Simulation summary

Within r2SCAN+rVV10, the calcium magnesium bismuth arsenide CaMg$_2$BiAs (P3m1) is found to have a Mg–As nearest-neighbor distance of 2.69 Å, a Mg–Bi nearest-neighbor distance of 2.83 Å and a Ca–As nearest-neighbor distance of 3.14 Å. the magnesium indium germanide Mg$_2$InGe (P2$_1$/m) was studied in r²SCAN, where its Mg–Ge nearest-neighbor distance equals 2.80 Å and its In–Ge nearest-neighbor distance equals 2.85 Å. Ba12Au6Zn (Im-3) was studied in r²SCAN, where its smallest gold–gold separation d$_{min}$ equals 2.95 Å, its Ba–Au nearest-neighbor distance equals 3.21 Å and its Ba–Zn nearest-neighbor distance equals 4.15 Å. the lanthanum yttrium neptunium oxide La$_2$YNpO$_8$ (P2/m) was studied in r²SCAN, where its Np–O nearest-neighbor distance equals 2.02 Å, its Y–O nearest-neighbor distance equals 2.27 Å and its La–O nearest-neighbor distance equals 2.34 Å.